Simulation summary

With Boltzmann transport with scattering in proportion to the density of states (r²SCAN's bands fitted to HSE06's, with spin-orbit coupling), we obtain for tetragonal tungstia [P4/nmm, tetragonal] a thermopower at 600 K for electron doping of 10²¹ cm⁻³ in the DOS scattering model of -23 μV K⁻¹ and a Seebeck coefficient α with DOS-proportional scattering at a p-type doping level of 10²¹ cm⁻³ and 600 K of 120 μV K⁻¹.